First-principles data

PBEsol+DMFT predicts that RbMnVF6 (P312) (on the lattice of KMnVF6) has a long-time d-shell moment in the paramagnet (maximum over sites) of 4.909 Bohr magnetons and a maximum short-time (τ = 0) d-shell moment of 4.918 Bohr magnetons.